First-principles data

Y$_{4}$BiSbS$_{3}$ (space group P-6m2) by revPBE => theoretical band-gap energy 0.0 eV
PbSiGe$_{2}$(11-20) slab (space group R3m), 8.3 Å thick by LDA => theoretical band-gap energy 0.0 eV